{"formula": "Ga6P3Sb2As", "sg": "Cm", "xc": "HSEsol", "theoretical bandgap [eV]": 1.0}
{"formula": "TaRhNi2", "sg": "I4/mmm", "xc": "PBEsol", "lowest optical phonon frequency at Γ (imaginary shown as negative) [1/cm]": 143.7}
{"formula": "Mg₂Pd₂Sc", "sg": "No. 164", "xc": "LDA", "theoretical bandgap [eV]": 0.0}
{"formula": "TaSbO₅", "sg": "No. 85", "xc": "r2SCAN+D3(BJ)", "V/N [Å³/atom]": 13}
{"formula": "B2 MnNi", "sg": "No. 221", "case": "+1.5% strain applied along the [111] axis", "xc": "MACE-MPA-0 (machine-learned potential)", "strain energy per atom [meV atom⁻¹]": 2.456, "stress along the uniaxial loading direction (positive for tension) [GPa]": 4.070}
{"formula": "In2Ga2Sb3As", "sg": "P3m1", "case": "+1.5% biaxial strain in the (0001) plane", "xc": "PET-MAD-S 1.6 (machine-learned potential)", "strain energy per atom [meV atom⁻¹]": 4.076, "⟨σ_∥⟩ (tension positive) [GPa]": 1.411}
{"formula": "Ti₂CN", "sg": "No. 164", "xc": "HSE06", "D(E) averaged from about 0.4 eV below to about 0.4 eV above E_F [states/eV per atom]": 0.216}
{"formula": "Nb₂TaC₃", "sg": "No. 187", "xc": "PBEsol", "V/N [Å³/atom]": 11}
{"formula": "ZnMg₂BeTe₄", "sg": "No. 111", "xc": "r2SCAN0", "V/N [Å³/atom]": 29}
{"formula": "MnMgSi", "sg": "No. 129", "xc": "vdW-DF-cx", "remark": "not the ground state", "net magnetic moment μ [Bohr magnetons per atom]": 0.6}
{"formula": "AlHg₂CuS₄", "sg": "No. 82", "xc": "r2SCAN", "theoretical minimum direct energy gap [eV]": 0.499}
{"formula": "Ga₂SrSe₂Te₂", "sg": "No. 66", "xc": "r2SCAN", "static relative permittivity": 11}